## alpha-quartz germania, Mg-on-Ge substitution, defect charge -1, electron spin 1/2, point symmetry ~C2
HSE06 results
spin population summed over all Ge atoms: -0.01 electrons
spin population summed over all Mg atoms: -0.01 electrons
spin population summed over all O atoms: 1.02 electrons